| Crystal | Method | Remark | Result |
|---|---|---|---|
| gas-phase proton-transfer reaction TaHBr$_{4}$ + H$_{2}$ → TaH$_{2}$Br$_{3}$ + HBr | PW6B95-D3(BJ)//ωB97X-D3(BJ) | the same calculation in ωB97M-V missed its lab check on transition metals' reaction enthalpies | reaction enthalpy at 298 K 136.2 kJ/mol |
| gas-phase reaction Al(CH$_{3}$CH(CH$_{3}$)O)(CH$_{3}$)$_{2}$ + HBr → Al(CH$_{3}$CH(CH$_{3}$)O)(CH$_{3}$)Br + CH$_{4}$ | r²SCAN-D4//ωB97X-D3(BJ) | - | reaction enthalpy at 298 K -171.1 kJ/mol |
| gas-phase reaction Mo(CH2CHCH2)Cp(CO)2 + Al(CH$_{3}$)$_{2}$Cl ⟶ MoCpCl(CO)2 + Al(CH$_{2}$CHCH$_{2}$)(CH$_{3}$)$_{2}$ | ωB97M-V//ωB97X-D3(BJ) | not checked against measurements | reaction enthalpy at 298 K 171.7 kJ/mol; Gibbs energy of reaction at 100 °C and 1 bar 161.6 kJ/mol; Gibbs energy of reaction at 200 °C and 1 bar 158.7 kJ/mol; Gibbs energy of reaction at 300 °C and 1 bar 155.8 kJ/mol; Gibbs energy of reaction at 400 °C and 1 bar 152.7 kJ/mol |
| gas-phase abstraction by OH from Ta(N(CH$_{3}$)$_{2}$)5, giving Ta(CH$_{3}$NCH$_{2}$)(N(CH$_{3}$)$_{2}$)4 + H$_{2}$O | r²SCAN-D4//ωB97X-D3(BJ) | the same calculation in ωB97M-V missed its lab check on transition metals' reaction enthalpies | reaction enthalpy at 298 K -133.9 kJ/mol |
| ligand-exchange pathway from HfH$_{3}$(CH$_{3}$O) + SiH$_{4}$ to HfH$_{4}$ + SiH$_{3}$OCH$_{3}$ in the gas phase | ωB97M-V//ωB97X-D3(BJ) | not checked against measurements | reaction enthalpy at 298 K 138.6 kJ/mol; Gibbs energy of reaction at 100 °C and 1 bar 137.2 kJ/mol; Gibbs energy of reaction at 200 °C and 1 bar 136.5 kJ/mol; Gibbs energy of reaction at 300 °C and 1 bar 135.7 kJ/mol; Gibbs energy of reaction at 400 °C and 1 bar 134.9 kJ/mol |
| insertion reaction WOCl$_{4}$ + SiHCl → WO(SiHCl$_{2}$)Cl$_{3}$ in the gas phase | CCSD(T)//ωB97X-D3(BJ) | the same calculation in ωB97M-V missed its lab check on transition metals' reaction enthalpies | reaction enthalpy at 298 K -215.6 kJ/mol |
| gas-phase proton-transfer reaction Mo(NH$_{2}$)$_{3}$Cl$_{2}$ + NH$_{3}$ → Mo(NH$_{2}$)$_{4}$Cl + HCl | PW6B95-D3(BJ)//ωB97X-D3(BJ) | the same calculation in ωB97M-V missed its lab check on transition metals' reaction enthalpies | reaction enthalpy at 298 K 80.2 kJ/mol |
| the gas-phase protolysis HfF3I + HI → HfF2I2 + HF | CCSD(T)//ωB97X-D3(BJ) | the same calculation in ωB97M-V missed its lab check on transition metals' reaction enthalpies | reaction enthalpy at 298 K 34.5 kJ/mol |
| ligand-exchange pathway from SiH(OCH$_{3}$)$_{3}$ + BH$_{3}$ to SiH$_{2}$(OCH$_{3}$)$_{2}$ + BH$_{2}$OCH$_{3}$ in the gas phase | ωB97M-V//ωB97X-D3(BJ) | not checked against measurements | reaction enthalpy at 298 K -35.5 kJ/mol; Gibbs energy of reaction at 100 °C and 1 bar -40.0 kJ/mol; Gibbs energy of reaction at 200 °C and 1 bar -41.8 kJ/mol; Gibbs energy of reaction at 300 °C and 1 bar -43.6 kJ/mol; Gibbs energy of reaction at 400 °C and 1 bar -45.4 kJ/mol |
| gas-phase conversion of W(OH)Cl5 to W(OH)2Cl4 via protonolysis by H2O with release of HCl | r²SCAN-D4//ωB97X-D3(BJ) | the same calculation in ωB97M-V missed its lab check on transition metals' reaction enthalpies | reaction enthalpy at 298 K -25.0 kJ/mol |
| gas-phase insertion Al(CH3CH(CH3)O)(CH3)2 + GeH2 → Al(CH3CH(CH3)O)(GeH2CH3)(CH3) | ωB97M-V//ωB97X-D3(BJ) | - | reaction enthalpy at 298 K -155.6 kJ/mol; Gibbs energy of reaction at 100 °C and 1 bar -90.8 kJ/mol; Gibbs energy of reaction at 200 °C and 1 bar -73.2 kJ/mol; Gibbs energy of reaction at 300 °C and 1 bar -55.6 kJ/mol; Gibbs energy of reaction at 400 °C and 1 bar -38.1 kJ/mol |
| gas-phase abstraction W((CH3)3CN)2(N(CH3)2)2 + OH → W(CH3C(CH2)(CH3)N)((CH3)3CN)(N(CH3)2)2 + H2O | PW6B95-D3(BJ)//ωB97X-D3(BJ) | the same calculation in ωB97M-V missed its lab check on transition metals' reaction enthalpies | reaction enthalpy at 298 K -60.4 kJ/mol |
| homogeneous gas reaction in which WO2Cl2 and SiH2Cl2 swap ligands to yield WH(O)2Cl and SiHCl3 | PW6B95-D3(BJ)//ωB97X-D3(BJ) | not checked against measurements | reaction enthalpy at 298 K 36.6 kJ/mol |
| the gas-phase protolysis SiCl(CH3)(NH2)2 + NH3 → SiCl(NH2)3 + CH4 | PBE0-D3(BJ)//ωB97X-D3(BJ) | - | reaction enthalpy at 298 K -61.4 kJ/mol |
| ligand-exchange pathway from PtH$_{2}$F$_{4}$ + SiH$_{4}$ to PtH$_{3}$F$_{3}$ + SiH$_{3}$F in the gas phase | CCSD(T)//ωB97X-D3(BJ) | not checked against measurements; a species has a lower, rearranged form; strong spin-orbit coupling is left out | reaction enthalpy at 298 K 129.0 kJ/mol |
| ligand-exchange pathway from AlF$_{3}$ + In(CH$_{3}$)$_{3}$ to Al(CH$_{3}$)F$_{2}$ + In(CH$_{3}$)$_{2}$F in the gas phase | r²SCAN-D4//ωB97X-D3(BJ) | not checked against measurements | reaction enthalpy at 298 K 37.8 kJ/mol |